Computed values

When Zr4GaAl3 (Pmmm) is calculated with DFT (r2SCAN), the calculated band gap is 0.00 eV.

We ran DFT (PBEsol) on the (110) face of aluminum antimonide (Cmcm, #63) (12.5 Å film) and found that its work function is 4.72 eV. As measured, AlSb (F-43m) has a work function of 4.86 eV (single crystal, (110) face, p-type, cleaved facet).

We ran DFT (PBEsol) on In2Sc4O9 (Cm, #8) and found that its energy of mixing from In2O3 and Sc2O3 in the C2/m structure is 26.29 meV/atom.

When the (110) face of MgSr (Pm-3m, #221) (11.8 Å film) is calculated with DFT (LDA) (remark: doubtful: it includes the strain energy of another functional's geometry), the surface energy is 0.56 J/m2.

We ran DFT (PBEsol) on ordered CdSnAs1.5P0.5 (C2, #5) and found that its volume is 27.2 Å³/atom.

We ran MACE-MPA-0 (machine-learned potential) on Al2Zn (Immm, #71) and found that its volume is 16.2 Å³/atom.

We ran DFT (r2SCAN) on the (100) surface of NbNiAl2 (I-4m2) (7.5 Å film) and found that its work function is 4.04 eV.

We ran DFT (LDA) on the (010) face of ordered TaAs0.5P0.5 (Imm2, #44) (6.8 Å film) (remark: doubtful: it includes the strain energy of another functional's geometry) and found that its surface energy is 2.94 J/m2.